Computed values

Task: estimate the HSE06 hybrid DFT result for the Ti-Y pair (Ti(Hf)–Y(Hf)) in ordered Hf0.5Zr0.5O2 (space group #7) (an ordered alloy) (remark: the host may rearrange around Ti_Hf–Y_Hf(+1); the host may rearrange around Ti_Hf(+2); the host may rearrange around Y_Hf(+1)).
Answer: binding energy (positive if they attract) (Fermi level at the host's own trapped hole's level) 0.12 eV

Q: What does r2SCAN meta-GGA give for a (112)-oriented surface of Zn2InGa2 intermetallic (space group #139) (outermost layer Zn, subsurface InGa2)?
A: The outer atoms move out from slab middle (Zn) is -0.32 Å.

Q: What does r2SCAN with HSE06 band edges give for Cr on Sc's site in ScTiSbO6 (space group P-31c)?
A: The zero phonon line (electron capture at charge +1) is 2.95 eV, the relaxation energy (electron capture at charge +1) is 0.75 eV, the mean phonon energy (electron capture at charge +1) is 75 meV, the lower bound on the Huang Rhys factor (electron capture at charge +1) is 10.0, the classical barrier to nonradiative capture (electron capture at charge +1) is 1.62 eV and the emission peak if radiative (electron capture at charge +1) is 2.21 eV.

Task: estimate the r2SCAN with HSE06 band edges result for F on O's site in Lu2WO6 (space group P2/c) (site 4g at 0.01 0.14 0.89, in the growth that favours it most) (remark: further charges may be stable).
Answer: formation energy with Fermi level in mid gap -0.54 eV

Q: What does r2SCAN+rVV10 give for Ag2GeTe2S(110) (space group #36) (outermost layer GeTeS, subsurface Ag, from the bulk band edges)?
A: The electron affinity is 4.96 eV.

Q: What does r2SCAN+rVV10 with HSE06 band edges give for P vacancy in Ba3Sn2P4 (space group P21/c) (site 4e at 0.07 0.68 0.2, in the growth that favours it most) (remark: further charges may be stable)?
A: The formation energy with Fermi level at valence band top (charge +2) is 0.14 eV, the formation energy with Fermi level at valence band top (charge +1) is -0.05 eV and the formation energy with Fermi level at valence band top (charge 0) is 1.27 eV.

Task: estimate the r2SCAN+rVV10 result for a (101)-oriented surface of aluminum bismuth antimonide Al2BiSb (space group #122) (outermost layer a half-occupied layer of Al, subsurface Bi, from the bulk band edges).
Answer: electron affinity 3.73 eV

Q: What does r2SCAN meta-GGA give for a (101)-oriented surface of barium magnesium phosphide BaMg2P2 (space group #139) (outermost layer P, subsurface Mg)?
A: The surface energy is 0.80 J/m².